Computed values

When a sheet of Sb2Te3 (-2% in-plane biaxial strain) is calculated with PBE, the VBM depth below vacuum is 4.81 eV. When a (110) film of AlAs (about 8 Å thick, with N for the outermost As) is calculated with r2SCAN, the electron affinity is 4.77 eV.